Simulation summary

| Formula | Symmetry | Theory | Theoretical band-gap energy [eV] |
|---|---|---|---|
| tetragonal PbInBSe4 | I-4, tetragonal | HSE | 2.20 |